Task: estimate the optB88-vdW result for the (001) surface of Sr2P (space group Fd-3m) (12.5 Å film).
Answer: D(E) averaged from about 0.2 eV below to about 0.2 eV above E_F 0.484 states/eV per atom

Q: What does r2SCAN give for MgAgCu2 (space group I4/mmm, tetragonal)?
A: The D(E) averaged from about 0.2 eV below to about 0.2 eV above E_F is 0.285 states/eV per atom and the average Fermi velocity is 11.91 10⁵ m/s.

Task: estimate the r2SCAN result for BaScIrO6 (space group P312, trigonal).
Answer: D(E) averaged from about 0.2 eV below to about 0.2 eV above E_F 0.516 states/eV per atom, degree of spin polarisation around E_F 99.97 % and largest single-site spin moment (m_max) 0.908 μB

Q: What does rev-vdW-DF2 give for LaRhSi2 (space group Cmcm, orthorhombic)?
A: The D(E) averaged from about 0.2 eV below to about 0.2 eV above E_F is 0.504 states/eV per atom.

Q: What does HSE12s give for ScRuNiSi2 (space group I-4m2, tetragonal)?
A: The D(E) averaged from about 0.2 eV below to about 0.2 eV above E_F is 0.312 states/eV per atom.

Q: What does SCAN+rVV10 give for Ca5Ga (space group P4/mmm, tetragonal)?
A: The D(E) averaged from about 0.2 eV below to about 0.2 eV above E_F is 0.824 states/eV per atom.

Task: estimate the PBEsol result for Sr6RhSb2 (space group P-62m).
Answer: D(E) averaged from about 0.2 eV below to about 0.2 eV above E_F 0.840 states/eV per atom, G_Hill 15.64 GPa, polycrystalline Young's modulus (Hill) 40.48 GPa, C11 54.77 GPa, C12 22.37 GPa and C13 21.45 GPa

Task: estimate the HSE06 result for the (001) face of PdHg (space group P2_13, cubic) (film thickness 5.2 Å) (remark: doubtful).
Answer: D(E) averaged from about 0.2 eV below to about 0.2 eV above E_F 0.291 states/eV per atom

Q: What does LDA give for the (100) face of Au3InGaSb (space group P2_1/m, monoclinic) (film thickness 7.7 Å) (remark: doubtful)?
A: The D(E) averaged from about 0.2 eV below to about 0.2 eV above E_F is 0.354 states/eV per atom.

Task: estimate the r2SCAN+SOC result for the (10-10) face of ScPdP (space group P-62m, hexagonal) (film thickness 17.0 Å).
Answer: D(E) averaged from about 0.2 eV below to about 0.2 eV above E_F 0.427 states/eV per atom

Task: estimate the r2SCAN result for a two-dimensional (2D) nanosheet of HfTaSe2Te2 (space group Cm, monoclinic) (3 ML).
Answer: D(E) averaged from about 0.2 eV below to about 0.2 eV above E_F 0.452 states/eV per atom

Q: What does LDA give for a (110)-oriented slab of Fe4IrAl5 (thickness ≈ 8 Å)?
A: The D(E) averaged from about 0.2 eV below to about 0.2 eV above E_F is 0.896 states/eV per atom, the degree of spin polarisation around E_F is -56.42 % and the largest single-site spin moment (m_max) is 1.825 μB.

Task: estimate the HSE12s result for the (100) face of NbMo2Al8 (space group C2/m, monoclinic) (film thickness 4.5 Å).
Answer: D(E) averaged from about 0.2 eV below to about 0.2 eV above E_F 0.341 states/eV per atom

Task: estimate the r2SCAN+SOC result for the (111) face of Rh3Ga (space group Pm-3m, cubic) (film thickness 8.8 Å).
Answer: D(E) averaged from about 0.2 eV below to about 0.2 eV above E_F 1.142 states/eV per atom

Q: What does optB86b-vdW give for Sc2RhZn (space group Fm-3m)?
A: The D(E) averaged from about 0.2 eV below to about 0.2 eV above E_F is 0.625 states/eV per atom and the average Fermi velocity is 5.284 10⁵ m/s.

Q: What does r2SCAN give for a (0001)-oriented slab of Ru4Co (approx. thickness: 11 Å, orientation: {111} (parent cubic basis), substitution: Cu for outermost Ru)?
A: The D(E) averaged from about 0.2 eV below to about 0.2 eV above E_F is 0.984 states/eV per atom, the degree of spin polarisation around E_F is 2.89 % and the largest single-site spin moment (m_max) is 1.988 μB.